Ba<sub>2</sub>Mg<sub>2</sub>As<sub>2</sub>O (C2/m, monoclinic) by r²SCAN => electron effective mass for density of states calculations 0.43 m0, effective density of states in the conduction band at 300 K 7.2e+18 cm^-3, energy separation to the next conduction band 1.16 eV, hole eff. mass 0.90 m0, valence-band density-of-states effective mass 2.1 m0, VB effective density of states at 300 K 7.8e+19 cm^-3
K3Sr3AlP4 (P63mc) by r2SCAN+rVV10 => electron effective mass for density of states calculations 0.36 m0, effective density of states in the conduction band at 300 K 5.5e+18 cm^-3, energy separation to the next conduction band 0.75 eV, hole eff. mass 0.95 m0, valence-band density-of-states effective mass 1.5 m0, VB effective density of states at 300 K 4.7e+19 cm^-3
Ba2SnSe2S2 (P21/m) by r2SCAN+rVV10 => electron effective mass for density of states calculations 0.49 m0, effective density of states in the conduction band at 300 K 8.7e+18 cm^-3, energy separation to the next conduction band 0.48 eV, hole eff. mass 0.71 m0, valence-band density-of-states effective mass 1.1 m0, VB effective density of states at 300 K 2.7e+19 cm^-3
CaRuVO6 (P-31c) by r²SCAN => electron effective mass for density of states calculations 8.7 m0, effective density of states in the conduction band at 300 K 6.5e+20 cm^-3, CB1–CB2 separation within the CBM spin channel 0.00 eV, hole eff. mass 8.8 m0, valence-band density-of-states effective mass 11 m0, VB effective density of states at 300 K 9.8e+20 cm^-3
Rb<sub>2</sub>WOCl<sub>5</sub> (I4mm, tetragonal) by r2SCAN+U+rVV10 => electron effective mass for density of states calculations 4.8 m0, effective density of states in the conduction band at 300 K 2.6e+20 cm^-3, CB1–CB2 separation within the CBM spin channel 0.02 eV, hole eff. mass 9.2 m0, valence-band density-of-states effective mass 7.2 m0, VB effective density of states at 300 K 4.9e+20 cm^-3
Cs<sub>5</sub>AuPoO<sub>2</sub> (P4/mmm, tetragonal) by r2SCAN+rVV10 => electron effective mass for density of states calculations 1.2 m0, effective density of states in the conduction band at 300 K 3.2e+19 cm^-3, energy separation to the next conduction band 1.10 eV, hole eff. mass 2.3 m0, valence-band density-of-states effective mass 6.8 m0, VB effective density of states at 300 K 4.4e+20 cm^-3
AgPdAuO<sub>4</sub> (Imma, orthorhombic) by r²SCAN => electron effective mass for density of states calculations 9.0 m0, effective density of states in the conduction band at 300 K 6.7e+20 cm^-3, energy separation to the next conduction band 0.24 eV, hole eff. mass 2.1 m0, valence-band density-of-states effective mass 3.4 m0, VB effective density of states at 300 K 1.6e+20 cm^-3
HfTiRh<sub>2</sub>Sb<sub>2</sub> (Pm, monoclinic) by r²SCAN => electron effective mass for density of states calculations 0.82 m0, effective density of states in the conduction band at 300 K 1.9e+19 cm^-3, energy separation to the next conduction band 0.07 eV, hole eff. mass 0.72 m0, valence-band density-of-states effective mass 2.3 m0, VB effective density of states at 300 K 8.7e+19 cm^-3
C<sub>10</sub>H<sub>6</sub>O<sub>4</sub> (P2<sub>1</sub>/c, monoclinic) by r2SCAN+rVV10 => electron effective mass for density of states calculations 6.9 m0, effective density of states in the conduction band at 300 K 4.5e+20 cm^-3, energy separation to the next conduction band 0.00 eV, hole eff. mass 2.4 m0, valence-band density-of-states effective mass 8.6 m0, VB effective density of states at 300 K 6.3e+20 cm^-3
KMg(NH)(NH<sub>2</sub>) (Pnma, orthorhombic) by r²SCAN => electron effective mass for density of states calculations 0.42 m0, effective density of states in the conduction band at 300 K 6.9e+18 cm^-3, energy separation to the next conduction band 1.19 eV, hole eff. mass 1.9 m0, valence-band density-of-states effective mass 5.8 m0, VB effective density of states at 300 K 3.5e+20 cm^-3
NiNb<sub>2</sub>O<sub>6</sub> (C2/m, monoclinic) by r2SCAN+U => electron effective mass for density of states calculations 3.9 m0, effective density of states in the conduction band at 300 K 1.9e+20 cm^-3, CB1–CB2 separation within the CBM spin channel 0.29 eV, hole eff. mass 2.1 m0, valence-band density-of-states effective mass 4.3 m0, VB effective density of states at 300 K 2.3e+20 cm^-3
Li<sub>2</sub>PdO<sub>3</sub> (C2/m, monoclinic) by r²SCAN => electron effective mass for density of states calculations 2.3 m0, effective density of states in the conduction band at 300 K 8.7e+19 cm^-3, energy separation to the next conduction band 0.19 eV, hole eff. mass 2.9 m0, valence-band density-of-states effective mass 4.1 m0, VB effective density of states at 300 K 2.1e+20 cm^-3